Simulation summary

HSE06 hybrid DFT run on wurtzite AlN (No. 186), zinc-for-aluminum substitution neighboring a zinc-for-aluminum substitution, charge 0, spin 1, about Cs symmetry, nucleus: Al with 4 N at 1.87 to 1.90 Å, 4.38 Å from the atom with the most spin, mean of 2 alike (remark: sensitive to the k-mesh; the isotropic part lacks core polarization) finished: smallest-magnitude principal value of the ²⁷Al hyperfine tensor = -11.2 MHz, intermediate-magnitude principal value of the ²⁷Al hyperfine tensor = -12.7 MHz, largest-magnitude principal value of the ²⁷Al hyperfine tensor = -13.0 MHz
HSE06 hybrid DFT run on corundum (Al2O3), sodium-for-aluminum substitution, charge +1, spin 3/2, about C3 symmetry, nucleus: Al with 6 O at 1.83 to 2.00 Å, 1.86 Å from the atom with the most spin, mean of 3 alike (remark: the ground state is unsure; the isotropic part lacks core polarization) finished: smallest-magnitude principal value of the ²⁷Al hyperfine tensor = -4.88 MHz, intermediate-magnitude principal value of the ²⁷Al hyperfine tensor = -5.64 MHz, largest-magnitude principal value of the ²⁷Al hyperfine tensor = -6.04 MHz